First-principles data

r2SCAN with HSE06 band edges gives an Al vacancy (VAl) in ordered AgAlTe0.5S1.5 (C2) a transition level ε(3+/2+) measured from the VBM of 0.17 eV, a transition level ε(3+/2+) measured down from the CBM of 2.43 eV, a transition level ε(2+/+) measured from the VBM of 0.31 eV, a transition level ε(2+/+) measured down from the CBM of 2.29 eV, a transition level ε(+/0) measured from the VBM of 0.77 eV and a transition level ε(+/0) measured down from the CBM of 1.83 eV.
PBE0 gives Si on Hf's site next to interstitial Li in monoclinic HfO2 (P21/c) a transition level ε(+/-) measured from the VBM of 4.95 eV.
HSE06 gives a random alloy of CaV0.875Ti0.125O3 (Pnma) a theoretical band gap of 1.77 eV.
r2SCAN predicts that Ti and Zr on each other's sites in Ba2ZrTiO6 (Fm-3m) (charge: 0) has a formation energy of a close antisite pair of 0.25 eV.
r2SCAN with HSE06 band edges predicts that a Mg-on-Al substitution (MgAl) in scandium aluminate perovskite (Pnma) (remark: further charges may be stable) has a transition level ε(0/-) measured from the VBM of 0.84 eV and a transition level ε(0/-) measured down from the CBM of 5.73 eV.
r2SCAN+rVV10 with HSE06 band edges gives Se vacancy in CsCdAsSe3 (P21/c) (site 4e at 0.21 0.11 0.47) (remark: further charges may be stable) a transition level ε(2+/+) measured from the VBM of 0.56 eV, a transition level ε(2+/+) measured down from the CBM of 2.27 eV, a transition level ε(+/0) measured from the VBM of 0.94 eV and a transition level ε(+/0) measured down from the CBM of 1.89 eV.
Experimentally, Y2O3 (C) has a formation enthalpy of -1905.3 kJ/mol (298 K). r2SCAN predicts that B-type yttria has a formation energy from the elements of -3.84 eV per atom.
HSE06 predicts that a disordered solid solution of Sn(O1−xSx)2 (x = 0.131) (P42/mnm) has a theoretical energy gap including spin-orbit interaction of 1.19 eV.
r2SCAN gives the (001) surface of SrCu4S3 (Cmcm) (Cu-terminated, with S beneath, from the bulk band edges) a VBM depth below vacuum of 5.12 eV.
HSE06 gives a Ba interstitial (Ba_i) in β-K2SO4-type barium orthosilicate (remark: further charges may be stable) a transition level ε(2+/+) measured from the VBM of 4.95 eV, a transition level ε(2+/+) measured down from the CBM of 1.47 eV, a transition level ε(+/0) measured from the VBM of 5.29 eV and a transition level ε(+/0) measured down from the CBM of 1.13 eV.
r2SCAN+rVV10 with HSE06 band edges gives a Zr-on-Y substitution (ZrY) in YGaS3 (Ama2) (under the most favorable growth conditions for the defect) (remark: further charges may be stable) a formation energy ΔE_f with the Fermi level at the center of the bandgap of 0.09 eV.
HSE06 predicts that the (100) surface of double perovskite Ba2MgMoO6 (terminated by half a plane of Ba, with O beneath, from the bulk band edges) has a CBM depth below vacuum of 1.48 eV.
r2SCAN gives a neutral Ge vacancy (VGe) in high-temperature barium germanate (Ge-rich chemical potentials) a total moment difference (final − initial) of 0.0 Bohr magnetons.
r2SCAN with HSE06 band edges gives a Bi-on-Ga substitution (BiGa) in beta-gallium(III) oxide (4i site at (0.34, 0, 0.19)) (remark: further charges may be stable) a no. of unpaired e⁻ (charge +2) of 0.00, a no. of unpaired e⁻ (charge +1) of 1 and a no. of unpaired e⁻ (charge 0) of 0.00.
r2SCAN+U+rVV10 gives Mn3PdO8 (R-3m) a spontaneous magnetization of 0.82 T.
r2SCAN+rVV10 with HSE06 band edges gives Sb on Se's site in Rb4Th2(P2Se6)3 (P-1) (site 2i at 0.11 0.27 0.83, in the growth that favours it most) a formation energy ΔE_f with the Fermi level at the center of the bandgap of 1.83 eV.